DFT results

compound & symmetry & case & theory & remark & result \\
\hline
Nb$_{5}$Ti & C2/m, #12 & - & HSE06 & without LO-TO splitting & highest optical phonon frequency at Γ 206 1/cm \\
SiSn & P63mc & -2% biaxial strain in the (0001) plane & r2SCAN & - & frequency of the lowest Γ-point optical mode (negative values denote imaginary frequencies) 30.12 1/cm \\
GaHg$_{2}$NaS$_{4}$ & I$\bar{4}$2m, #121 & - & r²SCAN+D3(BJ)+SOC & - & E$_{form}$ -0.7 eV atom⁻¹ \\
AlIn$_{4}$PSb$_{4}$ & R3m, #160 & - & SevenNet-l3i5 (machine-learned potential) & - & Voigt–Reuss–Hill shear modulus 14.42 GPa; polycrystalline Young's modulus (Hill) 38.72 GPa; elastic modulus C$_{11}$ 58.84 GPa; elastic modulus C$_{12}$ 32.18 GPa; elastic modulus C$_{13}$ 27.67 GPa; elastic modulus C$_{33}$ 76.14 GPa \\
GaCdAgTe$_{3}$ & P1, #1 & - & WC & - & calculated E$_{gap}$ 0.0 eV \\
SnGe$_{4}$Si & P3m1, #156 & - & GFN1-xTB (tight binding) & - & mean atomic volume 25 A^3/atom \\
MnAlPb & Pnma & - & SCAN & - & largest local spin magnetic moment μ$_{spin}$ 3.703 Bohr magnetons \\
Y2Se3 & C2/c & - & PET-MAD-S 1.6 (machine-learned potential) & - & E$_{form}$ -2.2 eV atom⁻¹ \\
ScCuTe$_{2}$ & R3m, #160 & - & TPSS & - & calculated minimum vertical band gap 0.957 eV \\
Zr2InN & R3m & - & HSE06 & - & E$_{form}$ -1.2 eV atom⁻¹ \\
Ca2BN2H & R-3m & - & PBEsol & - & electron effective mass m* 1.55 m₀ \\
Eu2O2Se & P-3m1 & -3% uniaxial strain along [11-20] & SCAN+rVV10 & - & mean density of states in a window of roughly ±0.2 eV centred on E$_{F}$ 0.903 states/eV per atom; spin polarization around the Fermi energy 94.41 %; largest local spin magnetic moment μ$_{spin}$ 6.126 Bohr magnetons \\
Ba2PdGe & R3m & - & PBEsol & - & elastic modulus C$_{13}$ 3.78 GPa; elastic modulus C$_{33}$ 16.17 GPa; elastic modulus C$_{44}$ 1.49 GPa; ħω_p (directional average) 2.235 eV; Drude ħω_p (ab-plane component) 2.588 eV; Drude plasma energy ħω_p along the c axis 1.259 eV \\
Ga$_{2}$CrSe$_{4}$ & P$\bar{3}$m1, #164 & - & rVV10 & without LO-TO splitting & highest optical phonon frequency at Γ 245 1/cm \\
HfTa2WO10 & P4mm & - & DD-RSH-CAM & - & calculated minimum vertical band gap 4.530 eV \\
AlCdCuS$_{3}$ & Cm, #8 & - & PBEsol & - & electron effective mass m* 0.16 m₀ \\